With HSE06 on r2SCAN geometries, we obtain for an O vacancy (charge +1) in a-In–Ga–Zn–O with cation ratio In:Ga:Zn = 1:2:1 (remark: not checked against measurements; a learned potential made the glass; such forms are almost never the stable ones; some sites may ionize in a larger cell; some sites aren't minima in HSE06) a standard deviation of the whole ESR pattern from In, Ga and H hyperfine splittings (mean over 34 sites) of 199.8 mT, a standard deviation of the whole ESR pattern from In, Ga and H hyperfine splittings (lowest of 34 sites) of 19.4 mT, a standard deviation of the whole ESR pattern from In, Ga and H hyperfine splittings (highest of 34 sites) of 773.8 mT and a scatter (1σ) of the standard deviation of the whole ESR pattern from In, Ga and H hyperfine splittings (over 34 sites) of 195.3 mT.

Calculations on an O vacancy holding one H (charge 0; as H on metal; the missing O was bonded to 1 Ga and 2 Zn; nearest metals Ga at 1.9 Å, Zn at 1.9 Å, Zn at 2.2 Å, Zn at 3.4 Å and Ga at 3.8 Å) in amorphous InGaZnO4 with r2SCAN meta-GGA (remark: not checked against measurements; a learned potential made the glass; it may ionize in a larger cell; this form is never the stable one in HSE06) yield a standard deviation of the whole ESR pattern from In, Ga and H hyperfine splittings of 140.1 mT, a standard deviation of the whole ESR pattern from In, Ga and H hyperfine splittings (without the nucleus that adds most) of 28.1 mT and a participation ratio of the spin (as a share of a cell of about 170 atoms) of 0.027.

Calculations on an O vacancy with one H 3.0 Å away (charge 0; as H on metal; the missing O was bonded to 2 Ga and 1 Zn; the metals nearest to the vacant site are Zn at 2.1 Å, In at 2.1 Å, In at 2.5 Å, Ga at 3.2 Å and Ga at 3.6 Å) in a-In–Ga–Zn–O with cation ratio In:Ga:Zn = 2:3:1 with r2SCAN meta-GGA (remark: not checked against measurements; a learned potential made the glass; this form is never the stable one in HSE06) yield a standard deviation of the whole ESR pattern from In, Ga and H hyperfine splittings of 589.2 mT, a standard deviation of the whole ESR pattern from In, Ga and H hyperfine splittings (without the nucleus that adds most) of 15.1 mT and a participation ratio of the spin (as a share of a cell of about 170 atoms) of 0.029.

Calculations on an O vacancy (charge +1) in amorphous In-Ga oxide (In:Ga = 3:1) with LAK on r2SCAN geometries (remark: not checked against measurements; a learned potential made the glass; such forms are almost never the stable ones; most sites may ionize in a larger cell) yield a standard deviation of the whole ESR pattern from In, Ga and H hyperfine splittings (mean over 16 sites) of 150.9 mT, a standard deviation of the whole ESR pattern from In, Ga and H hyperfine splittings (lowest of 16 sites) of 56.6 mT, a standard deviation of the whole ESR pattern from In, Ga and H hyperfine splittings (highest of 16 sites) of 583.3 mT and a scatter (1σ) of the standard deviation of the whole ESR pattern from In, Ga and H hyperfine splittings (over 16 sites) of 134.0 mT.

With LAK on r2SCAN geometries, we obtain for an O vacancy with one H 2.1 Å away (charge 0; as H on metal; the missing O was bonded to 1 In, 1 Ga and 2 Zn; the metals nearest to the vacant site are Zn at 1.6 Å, Zn at 1.9 Å, In at 2.2 Å, Ga at 3.0 Å and Ga at 3.5 Å) in amorphous In-Ga-Zn oxide (In:Ga:Zn = 1:1:2) (remark: not checked against measurements; a learned potential made the glass; it may ionize in a larger cell; this form is never the stable one in HSE06) a standard deviation of the whole ESR pattern from In, Ga and H hyperfine splittings of 17.4 mT, a standard deviation of the whole ESR pattern from In, Ga and H hyperfine splittings (without the nucleus that adds most) of 12.0 mT and a participation ratio of the spin (as a share of a cell of about 160 atoms) of 0.069.

With HSE06 on r2SCAN geometries, we obtain for an O vacancy with one H 3.1 Å away (charge 0; as H on metal; the missing O was bonded to 1 In, 1 Ga and 2 Zn; the metals nearest to the vacant site are Zn at 1.9 Å, In at 2.2 Å, In at 2.4 Å, Ga at 2.7 Å and Ga at 3.4 Å) in a-In–Ga–Zn–O with cation ratio In:Ga:Zn = 4:2:3 (remark: not checked against measurements; a learned potential made the glass; it may ionize in a larger cell; this form is never the stable one in HSE06) a standard deviation of the whole ESR pattern from In, Ga and H hyperfine splittings of 359.3 mT, a standard deviation of the whole ESR pattern from In, Ga and H hyperfine splittings (without the nucleus that adds most) of 28.3 mT and a participation ratio of the spin (as a share of a cell of about 170 atoms) of 0.043.

With LAK on r2SCAN geometries, we obtain for an O vacancy holding one H (charge 0; as H on metal; the missing O was bonded to 1 In and 2 Zn; nearest metals Zn at 1.6 Å, In at 2.1 Å, Zn at 2.3 Å, In at 2.9 Å and Zn at 3.4 Å) in amorphous oxide of In and Zn in the atomic ratio 1:1 (remark: not checked against measurements; a learned potential made the glass; this form is never the stable one in HSE06) a standard deviation of the whole ESR pattern from In, Ga and H hyperfine splittings of 292.6 mT, a standard deviation of the whole ESR pattern from In, Ga and H hyperfine splittings (without the nucleus that adds most) of 20.6 mT and a participation ratio of the spin (as a share of a cell of about 160 atoms) of 0.050.

With LAK on r2SCAN geometries, we obtain for an O vacancy holding one H (charge 0; as H on metal; the missing O was bonded to 2 In and 1 Ga; nearest metals In at 1.7 Å, Ga at 2.0 Å, In at 2.2 Å, Zn at 3.8 Å and In at 3.9 Å) in a-In–Ga–Zn–O with cation ratio In:Ga:Zn = 2:1:1 (remark: not checked against measurements; a learned potential made the glass; it may ionize in a larger cell; this form is never the stable one in HSE06) a standard deviation of the whole ESR pattern from In, Ga and H hyperfine splittings of 303.6 mT, a standard deviation of the whole ESR pattern from In, Ga and H hyperfine splittings (without the nucleus that adds most) of 190.0 mT and a participation ratio of the spin (as a share of a cell of about 170 atoms) of 0.055.